First-principles data

[HSE06 on r2SCAN+rVV10 geometries] t-HfO2:Ca (P42/nmc) with 3.12% Ca on the cation sublattice and 1.56% charge-compensating V_O on the O sublattice, Hf31CaO63 SQS supercell, one configuration, matched to the polar phase's (111) plane at +3% biaxial strain, own lowest-energy orientation (remark: not checked against measurements; the tetragonal cell is distorted, and is tetragonal only on average): calculated band gap (counting any defect levels) = 5.63 eV
[HSE06 on r2SCAN+rVV10 geometries] ZrO2, tetragonal, S.G. P42/nmc, coherent with the (011) plane of the polar phase at -3% biaxial strain, in its own most stable orientation (remark: not checked against measurements): calculated band gap = 5.67 eV
[HSE06 on r2SCAN+rVV10 geometries] zinc blende GaN with Gd on 8.33% of the cation sites, stress-free, one quasi-random Ga44Gd4N48 cell (remark: this method missed its lab check; 4f levels left out): calculated band gap (counting any defect levels) = 3.05 eV
[DD-PBE0 on r2SCAN+rVV10 geometries] rutile TiO2 with 1 Bi for Ti and 1 interstitial H in 8 formula units, lowest arrangement found, stress-free, space group P1 (remark: not checked against measurements): calculated band gap = 2.72 eV
[r2SCAN] wurtzite GaN with 25% Zn and 25% Hf on the cation sublattice, zero pressure, one Ga24Zn12Hf12N48 SQS (remark: the same calculation in HSE06 missed its lab check): calculated band gap (counting any defect levels) = 1.70 eV
[HSE06] HfO2 in the tetragonal P42/nmc structure with Ta replacing 6.25% of the cations and N replacing 3.12% of the anions, zero pressure, one Hf30Ta2O62N2 SQS (remark: not checked against measurements; the tetragonal cell is distorted, and is tetragonal only on average): calculated band gap (counting any defect levels) = 5.48 eV
[r2SCAN+rVV10] rock salt GaN with Mg on 12.5% of the cation sites and Zr on 12.5% of the cation sites, stress-free, one quasi-random Ga36Mg6Zr6N48 cell (remark: the same calculation in HSE06 missed its lab check): calculated band gap (counting any defect levels) = 2.05 eV
[HSE06 on r2SCAN+rVV10 geometries] B1-phase AlN with Mg occupying 16.7% and Si occupying 16.7% of cation sites, zero pressure, one Al32Mg8Si8N48 SQS (remark: this method missed its lab check): calculated band gap (counting any defect levels) = 5.05 eV
[HSE06 on r2SCAN+rVV10 geometries] 5-layer WS2 slab with the stacking sequence AbA-CaC-AcA-CbC-BcB, site letters run upward through the stack, cations lowercase and anions uppercase (remark: not checked against measurements): calculated band gap = 1.70 eV
[HSE06 on r2SCAN+rVV10 geometries] wurtzite AlN with 4.17% Ca and 4.17% Si on the cation sublattice, zero stress, single Al44Ca2Si2N48 SQS, lowest-energy unconstrained switching path found, 48 f.u. reversed: calculated band gap (at the transition state) = 4.69 eV
[HSE06 on r2SCAN+rVV10 geometries] polar orthorhombic (Pca21) Hf0.5Zr0.5O2 with Ce on 3.12% of the cation sites, σ = 0, one Zr16Hf15CeO64 SQS supercell, coherent polarization reversal with polar/spacer layer exchange (remark: another path to the same state is lower): calculated band gap (at the transition state) = 4.23 eV
[HSE06 on r2SCAN+rVV10 geometries] polar orthorhombic (Pca21) ZrO2 with Si on 3.12% of the cation sites, σ = 0, one Zr31SiO64 SQS supercell, coherent polarization reversal with polar/spacer layer exchange: calculated band gap (at the transition state) = 5.68 eV
[r2SCAN+rVV10] monoclinic (P21/c) Hf0.5Zr0.5O2 with Ga on 6.25% of the cation sites and compensating vacancies on 1.56% of the O sites, clamped to the polar phase's (001) plane at -1% biaxial strain, in its own lowest orientation, one quasi-random Hf15Zr15Ga2O63 cell (remark: not checked against measurements): calculated band gap (counting any defect levels) = 4.26 eV
[r2SCAN] HfO2 in the orthorhombic Pbcn structure with 6.25% Dy on the cation sublattice and 1.56% charge-compensating vacancies on the O sublattice, zero pressure, one Hf30Dy2O63 SQS (remark: not checked against measurements; 4f levels left out): calculated band gap (counting any defect levels) = 3.89 eV
[r2SCAN+rVV10] rock-salt MgO with 2 Be for Mg in 16 formula units, one quasi-random cell, (001) film at +1% biaxial strain, space group P1 (remark: not checked against measurements): calculated band gap = 5.38 eV
[LDA] monoclinic P21/c Hf0.5Zr0.5O2 with 3.12% cation-site Ba doping and 1.56% of O sites vacant for charge compensation, zero pressure, one Zr16Hf15BaO63 SQS (remark: not checked against measurements): calculated band gap (counting any defect levels) = 3.71 eV
[HSE06 on r2SCAN+rVV10 geometries] α-PbO2-type TiO2 with 4 Ga for Ti and 4 Ta for Ti in 8 formula units, lowest arrangement found, stress-free, space group P2/c (remark: not checked against measurements; the α-PbO2-type cell's phonons weren't tested): calculated band gap = 5.26 eV
[HSE06 on r2SCAN+rVV10 geometries] AlN:Ti,C (layered hexagonal, planarity enforced, Ti = 4.17% of cations, C = 4.17% of anions), zero pressure, one Al46Ti2C2N46 SQS (remark: this method missed its lab check): calculated band gap (counting any defect levels) = 3.49 eV
[HSE06 on r2SCAN+rVV10 geometries] 180° domain wall on (100) in polar orthorhombic (Pca21) HfO2, with the tetragonal pattern reversed and the polar layers in register, strained across the polar axis by 0% along a and -1.5% along b (remark: not checked against measurements): calculated band gap (of a single domain, on the supercell's k-mesh) = 6.12 eV, calculated band gap (with the walls, on the supercell's k-mesh) = 5.87 eV, valence band maximum referenced to the monodomain VBM = 0.19 eV, CBO relative to a single domain = -0.07 eV
[HSE06] monoclinic P21/c HfO2 with 6.25% cation-site Cd doping and 3.12% of O sites vacant for charge compensation, zero pressure, one Hf30Cd2O62 SQS (remark: not checked against measurements): calculated band gap (counting any defect levels) = 4.83 eV
[LDA] polar orthorhombic (Pca21) HfO2 with Si on 6.25% of the cation sites, Hf30Si2O64 SQS supercell, one configuration, matched to the polar phase's (001) plane at 0% biaxial strain, own lowest-energy orientation (remark: not checked against measurements): calculated band gap (counting any defect levels) = 4.30 eV
[HSE06 on r2SCAN+rVV10 geometries] wurtzite GaN with 4.17% Be on the cation sublattice and 4.17% O on the anion sublattice, zero pressure, one Ga46Be2N46O2 SQS (remark: this method missed its lab check): calculated band gap (counting any defect levels) = 3.31 eV
[HSE06 on r2SCAN+rVV10 geometries] Al0.67Sc0.33N (wurtzite), La content 12.5% of cation sites, σ = 0, Al26Sc16La6N48 SQS (one configuration), homogeneous P reversal, wurtzite → h-BN-like → inverted wurtzite: calculated band gap (at the transition state) = 2.40 eV
[HSE06 on r2SCAN+rVV10 geometries] Sc-doped rocksalt GaN with 12.5% of the cation sites substituted, zero pressure, one Ga42Sc6N48 SQS (remark: this method missed its lab check): calculated band gap (counting any defect levels) = 2.41 eV